First-principles data

With rev-vdW-DF2, we obtain for the reaction Mo(C6H6)2* → Mo(C6H6)* + C6H6* on Mo(321) (remark: DFT didn't follow the whole path) a breaking Mo-C bond distance at the TS of 2.25 angstrom, a ν_imag of the transition state (magnitude, slab frozen) of 105 cm-1, a net atomic Bader charges summed over the adsorbate in the transition state of -1.61 e and an E_ZPE(TS) − E_ZPE(IS) of -0.01 eV.